With PBEsol on r²SCAN geometries, we obtain for vacancy-assisted gold migration in ZrB2 (No. 191) (Zr-site substitutional–vacancy pair, vacancy also on the Zr site) (remark: the same calculation in r2SCAN missed its lab check; may not be converged with the cell's size) an activation energy of diffusion at a fixed vacancy concentration of 4.33 eV. With r²SCAN-D4/SMD//B3LYP-D4, we obtain for the wet-etch step in which aqueous HF2⁻ breaks the Si-Ge bond of the SiGe cluster model Si(OH)F2-GeH3 (3 extra explicit H2O, [etchant] = 1 M, associative pathway) (remark: this method missed its lab check; in ωB97M-V/SMD it lies below a neighboring minimum, so is no barrier from that side) a Gibbs energy of the fourth transition state relative to the separated reactants (H transfer, 25 °C) of -10.0 kJ/mol and a Gibbs energy of the fifth transition state relative to the separated reactants (H transfer, 25 °C) of -16.3 kJ/mol. Calculations on the recoil ejection of AlF from the surface of reconstructed amorphous Al2O3 with F (21.05 eV recoil along the outward surface normal applied to AlF as a unit, bridging ligands included, 4 Al-O, 1 Al-F and 1 F-Al surface bonds, Al 2.99 Å beneath the topmost atom, 1.11 nm² supercell, T = 0 K, single MD trajectory, fragment taken as the kicked atoms with any ligands carried along, less any that detached) with r²SCAN molecular dynamics (remark: a learned potential made the glass) yield a magnetic moment within the departing fragment's atomic spheres (at 55.93 fs) of 0.19 μB, a magnetic moment within the departing fragment's atomic spheres (at 77.75 fs) of 0.11 μB, a magnetic moment within the departing fragment's atomic spheres (at 95.45 fs) of 0.21 μB and a magnetic moment within the departing fragment's atomic spheres (at 113.92 fs) of 0.26 μB. Calculations on dissolved La in NbSi2 (P6222) (rich limits set by the pure elements or spontaneous vacancies, ignoring other compounds) with r2SCAN meta-GGA (remark: this method missed its lab check) yield an equilibrium activation energy of diffusion by Si vacancies, from its most stable site (Nb-rich) of 1.35 eV and an equilibrium activation energy of diffusion by Si vacancies, from its most stable site (Si-rich) of 3.71 eV. Calculations on the transition state for diffusion of S into the stepped Rh(211) surface (1.4 S atoms/nm², between its most stable site up to 2.15 Å deep and that 2.15 to 4.3 Å deep) with rev-vdW-DF2 (remark: the saddle leads to a state with a displaced host atom) yield a largest displacement of a host atom of 0.89 Å and a strain energy of the host lattice of 3.18 eV. Calculations on Rh on Hf's site in monoclinic HfO2 (P21/c) with r²SCAN with HSE06 band edges (remark: less sure for a partly filled d or f shell; an unsure finite-size correction; the host's gap may be too narrow) yield a transition level above valence band (-3/-5) of 5.33 eV and a transition level below conduction band (-3/-5) of 0.35 eV. Calculations on the nitrogen vacancy with an added hydrogen atom near the interface of Al2SiO5 deposited on GaN(0001) (0.8 Å inside GaN from interface 2, Al2SiO5/GaN on the (000-1) N face) with HISS (remark: one site in one model; includes a wider rearrangement of the stack; not checked against measurements) yield a binding energy (positive if bound) relative to a free H atom (charge +1 before and after) of 1.39 eV. Calculations on the ligand transfer O* + MoF6 → O-MoF5* + F*, which hands F to a top Ti atom (originally bonded to 5 O) on adsorbate-free rutile-type TiO2(110) (surface unit cell of 1.15 nm²) with r²SCAN+rVV10 (remark: not checked against measurements; a barrierless path may exist; its electronic state is in doubt; sensitive to the slab's thickness) yield an activation barrier (from the adsorbed state) of 0.43 eV and an overall barrier (largest rise from any state to a later one) of 0.43 eV. Calculations on a platinum atom occupying a zirconium lattice site (Pt_Zr) in monoclinic ZrO2 (No. 14) (net magnetization 1 μB (q = -1), 0 μB (q = -2), metastable geometry for q = -2) with r2SCAN meta-GGA (remark: one charge is never the lowest (negative U); the host also self-traps holes; such energies were too low in their lab check) yield a vertical emission energy if radiative (hole capture at charge -2) of 2.03 eV. With HSE06 ΔSCF on r²SCAN geometries, we obtain for Ge on Al's site next to a vacancy of N in wurtzite AlN (P63mc) (charge -2, atom: N with 3 Al at 1.87 to 1.88 Å and 1 Ge at 2.34 Å, 1.8 Å from the defect) (remark: such values missed their lab check) a core-level N 1s binding-energy shift (relative to the perfect crystal) of -1.62 eV. Calculations on the loss of H⁺ from the neutral complex [Te(HO2)(OH)3] to give [TeO(HO2)(OH)2]⁻ in water (ligand, in any protonation state: peroxide) with r²SCAN-D4/SMD//B3LYP-D4 with no outer waters and a literature proton hydration energy (remark: the same calculation in ωB97M-V/SMD missed its lab check; the method's mean absolute error on like measurements is 4.0 log units) yield a pKa at 25 °C of 7.1. Calculations on an oxygen monovacancy paired with a zirconium atom occupying a lanthanum lattice site (V_O–Zr_La) in A-type La2O3 (charge +1, on the O site with 6 La at 2.73 Å, atom: O with 1 Zr at 2.23 Å, 4 La at 2.68 to 2.80 Å and 2 O at 2.78 to 2.80 Å, 2.2 Å from the defect) with HSE06 ΔSCF on r²SCAN geometries (remark: such values missed their lab check) yield a core-level O 1s binding-energy shift (relative to the same site in the perfect crystal) of 0.27 eV and a core-level O 1s binding-energy shift (relative to the mean over O's sites in the perfect crystal) of 0.01 eV.